Simulation summary

Formula & Space group & Case & Theory & Calculated band gap [eV] \\
\hline
MgAg$_2$ & Immm, #71 & (001) surface plane, t$_{film}$ = 4.4 Å & r2SCAN & 0.00 \\